Compound	Space group	System	Functional	Remark	Result
B4 magnesium oxide	-	point defect N_O, x_N = 6.25%	r2SCAN+rVV10	-	net spin magnetic moment per cell 1 μ_B; max. atomic spin moment ms 0.615 μ_B
trigonal Sn4SSe7	P3m1	point defect I_Se (site 5 of 7), sublattice concentration 1/21	optB88-vdW	doubtful	net spin magnetic moment per cell 0.001 μ_B; max. atomic spin moment ms 0.000 μ_B
tetragonal CsLiTeO4	I-4	vanadium replacing Te, sublattice concentration 1/4	DFT (PBE)	-	net spin magnetic moment per cell 1.001 μ_B; max. atomic spin moment ms 0.219 μ_B
monoclinic Ga2Al2BP5	Cm	neutral point defect V_Ga (site 1 of 2), supercell size: 30 atoms	DFT (PBE)	doubtful	net spin magnetic moment per cell 0.187 μ_B; max. atomic spin moment ms 0.040 μ_B
orthorhombic TiRuIr2O8	Pmmm	neutral point defect Ru_Ir (site 2 of 2), supercell size: 24 atoms	DFT (LDA)	doubtful	net spin magnetic moment per cell 0.001 μ_B
double perovskite Ba2NiMoO6	Fm-3m	neutral O vacancy, 30-atom cell	DFT (PBE)	-	net spin magnetic moment per cell 4.001 μ_B; max. atomic spin moment ms 1.409 μ_B
triclinic MoSSe	P-1	point defect Sn_Mo (site 1 of 2), sublattice concentration 1/8	PBE+D3(BJ)	doubtful: the moment doesn't fit the electron count, so bands are partly filled on this k-mesh	net spin magnetic moment per cell 1.199 μ_B; max. atomic spin moment ms 0.237 μ_B
tetragonal silica	I4_1/amd	point defect N_O, x_N = 25%	DFT (LDA)	-	net spin magnetic moment per cell 1 μ_B; max. atomic spin moment ms 0.536 μ_B
alpha-sodium aluminate	R-3m	neutral point defect V_Na, 28-atom supercell, +1.2% in-plane biaxial strain, (0001)-oriented in the ordered crystal's frame	DFT (PBEsol)	-	net spin magnetic moment per cell 0.992 μ_B; max. atomic spin moment ms 0.107 μ_B
monoclinic K3TaNb2O9	Cm	point defect N_O (site 6 of 6), x_N = 11.1%	SCAN	-	net spin magnetic moment per cell 1 μ_B; max. atomic spin moment ms 0.618 μ_B
tetragonal W3MoO12	P4	point defect N_O (site 4 of 6), x_N = 4.17%	DFT (PBE)	-	net spin magnetic moment per cell 1 μ_B; max. atomic spin moment ms 0.414 μ_B
trigonal Al2NP	P3m1	neutral point defect P_Al (3-fold site), supercell size: 36 atoms	PBE+D3	doubtful	net spin magnetic moment per cell 0.407 μ_B; max. atomic spin moment ms 0.459 μ_B